Calculated properties

LiIrPtIn4 (space group P4/mmm, no. 123)
functional: r2SCAN
net spin moment: 0.0 Bohr magnetons per atom

BaSn3Sb4 (space group Pm-3m), wavelength: 800, thickness: 10
functional: PBEsol
CIELAB chroma: 3
solar absorptance of a flat surface: 18 %
visible light transmittance of a film 10 nm thick: 25 %
spectral width of the hyperbolic region: 0.00 eV
reflectance difference between polarizations at 800 nm: 0 points

ScTh2Te4 (space group C2/m)
functional: r2SCAN+rVV10, from the optical spectrum
intraband plasma frequency: 2.06 eV

Cs2ScInBr6 (space group Fm-3m, no. 225)
functional: r2SCAN+rVV10
theoretical Kane energy parameter of the lowest vertical band-to-band transition: 0.06 eV

NaPtH3 (space group Pm-3m, no. 221)
functional: PBEsol
electrical resistivity of a square nanowire 8 nm wide at 300 K: 4.0 μΩ-cm

Cr2GeSe4 (space group C2/m, no. 12)
functional: r2SCAN+rVV10
net spin moment: 0.9 Bohr magnetons per atom

Ga4SiS4 (space group I-4, no. 82)
functional: r2SCAN+rVV10
ΔHf: -0.6 eV atom⁻¹

Cs2GeSe4 (space group C2/m, no. 12)
functional: r2SCAN+rVV10
electron band mass: 0.97 m_e

KNiHg8 (space group Fm-3m, no. 225)
functional: r2SCAN
lowest optical phonon frequency: -26 cm^-1
maximum zone-center phonon frequency without the nonanalytic correction: 175 cm^-1

PmErCl6 (space group P-6, no. 174)
functional: PBEsol, fully quasi-harmonic
average linear CTE at 300 K from full quasi-harmonic PBEsol calculations: 25.2 ×10⁻⁶ K⁻¹

xenotime YPO4
functional: DD-r2SCANH with spin-orbit coupling
difference between the lowest direct and fundamental band gaps (E_dir − Eg) in DD-r2SCANH: 0.16 eV

Ge2TeSe (space group R3m, no. 160)
functional: r2SCAN+rVV10
D_calc: 5.59 g/cm³
formation energy ΔEcp relative to the most competing phases: 17 meV atom⁻¹
cohesive energy: 3.46 eV atom⁻¹

CaMg2Pd (space group Cmcm, no. 63)
functional: r2SCAN
ΔHf: -0.5 eV atom⁻¹

In3Se2Cl5 (space group R3, no. 146)
functional: r2SCAN+rVV10
ΔHf: -1.2 eV atom⁻¹

MgSn2WO6 (space group R3)
functional: HSE06
theoretical lowest direct bandgap: 2.71 eV

Mg2IrSn2 (space group I41/amd, no. 141)
functional: r2SCAN
net spin moment: 0.0 Bohr magnetons per atom

LaBiSe3 (space group Pnma, no. 62)
functional: HSE06
theoretical Eg: 1.8 eV

Na2(NO2)(NO3) (space group C2)
functional: r2SCAN
ε(0): 6

Ta2OsPtSn2 (space group I-42d)
functional: r2SCAN
average volume per atom: 20 Å3/atom

RaCaPb2F8 (space group I-4m2, no. 119)
functional: r2SCAN
ΔHf: -3.3 eV atom⁻¹

CaCdPb (space group P-62m, no. 189)
functional: PET-OMAD
(∂P/∂T)_V at 300 K (MLIP): 2.01 MPa/K

Li3Cu2SbO6 (space group C2/c, no. 15)
functional: r2SCAN
site magnetic moment (max.): 0.59 Bohr magnetons
magnetic polarization J: 0.00 T
lowest energy among non-FM spin configurations, referenced to FM: -100 meV per magnetic atom

Na2HgGeO4 (space group I-4, no. 82)
functional: r2SCAN, with polar phonons by Feynman's polaron
Fröhlich polaron mass for electrons: 0.573 m_e

K2AuAs (space group Cmcm, no. 63)
functional: vdW-DF3-opt2
ΔHf: -0.5 eV atom⁻¹

BiCuTe2 (space group P3m1, no. 156)
functional: r2SCAN
D_calc: 7.39 g/cm³
formation energy ΔEcp relative to the most competing phases: 39 meV atom⁻¹
cohesive energy: 2.84 eV atom⁻¹

Sr2Mg (space group I4/mmm, no. 139)
functional: PBEsol with the coupling to phonons
electronic specific heat coefficient γ: 7.28 mJ/(mol K²)

Sm2SbN (space group P4/nmm, no. 129)
functional: PBEsol, fully quasi-harmonic
average linear CTE at 300 K from full quasi-harmonic PBEsol calculations: 9.8 ×10⁻⁶ K⁻¹

Cs2BrCl5 (space group R-3m, no. 166)
functional: HSE06, on the structure from r2SCAN+rVV10, of the electrons alone, at long wavelengths
birefringence at the HSE06 level: 0.632
n (HSE06): 1.814

BaSeO3 (space group Pnma), no spin
functional: r2SCAN
theoretical lowest direct bandgap: 4.74 eV

Hg16Pb7Se5 (space group P4/mmm, no. 123)
functional: r2SCAN
D_calc: 10.86 g/cm³
cohesive energy: 1.63 eV atom⁻¹
Fermi-level density of states: 0.30 per eV per atom

BaZrSi3O9 (space group P-6c2), gap: G0W0
functional: the Bethe-Salpeter equation (on r2SCAN's bands)
BSE binding energy of the lowest singlet exciton: 1.469 eV
E(first bright exciton) − E(S1): 21 meV
splitting between the lowest singlet and the first non-dark singlet: 21 meV
total oscillator strength of the first bright excitonic transition: 0.71 per nm³
oscillator strength of the first bright exciton along its strongest polarization direction: 2.1 per nm³
singlet–triplet energy gap ΔEST: 226.2 meV

TlVOF4 (space group P4, no. 75)
functional: HSE06
theoretical Eg: 3.8 eV